We ran r2SCAN on Y4Ni3Bi8 (space group P-4m2, no. 115) and found that its lattice constant a is 4.507 Å and its lattice constant c is 18.81 Å.

We ran r2SCAN on a La-on-Ca substitution (La_Ca) (14-fold site) in Ca3Pd2 (space group R-3, no. 148) (1 in 18) and found that its lattice constant a is 8.936 Å, its lattice constant c is 16.94 Å, its mean distance from the doped site to its 14 nearest neighbours is 3.338 Å and its change in volume per atom is 0.636 %.

We ran HSE06 on Ba2CN2BrCl (space group P1) and found that its lattice constant a is 4.616 Å, its lattice constant b is 5.577 Å, its lattice constant c is 7.819 Å, its density is 3.922 g/cm³, its mean distance to the nearest neighbour is 2.246 Å and its mean distance from Cl to its 4 nearest neighbours is 3.252 Å.

When a P-on-Sn substitution (P_Sn) in Sr2SnO4 (space group Cmce, no. 64) (16.7% P) is calculated with r2SCAN, the lattice constant a is 5.665 Å, the lattice constant b is 12.55 Å, the lattice constant c is 5.731 Å, the mean distance from the doped site to its 6 nearest neighbours is 1.778 Å and the change in volume per atom is -2.098 %.

We ran PBEsol on Mg5Ga2 (space group C2/c) and found that its lattice constant a is 9.148 Å, its lattice constant b is 13.60 Å and its lattice constant c is 5.962 Å.

When a Na-on-Ga substitution (Na_Ga) (3-fold site) in FeGa3 (space group P4_2/mnm, no. 136) (1 in 24) is calculated with PBEsol, the lattice constant a is 6.170 Å, the lattice constant c is 6.599 Å, the mean distance from the doped site to its 3 nearest neighbours is 2.689 Å and the change in volume per atom is 1.915 %.

When a Pb-on-Al substitution (Pb_Al) in ScAgCuAl (space group F-43m, no. 216) (1 in 8) is calculated with r2SCAN, the lattice constant a is 6.420 Å, the mean distance from the doped site to its 8 nearest neighbours is 2.919 Å and the change in volume per atom is 1.928 %.

We ran r2SCAN on a Cu-on-Zn substitution (Cu_Zn) (site 5 of 5) in MgZn7SSe7 (space group Cm, no. 8) (7.14% Cu) and found that its lattice constant a is 11.26 Å, its lattice constant b is 7.998 Å, its lattice constant c is 9.783 Å, its mean distance from the doped site to its 4 nearest neighbours is 2.394 Å and its change in volume per atom is -0.603 %.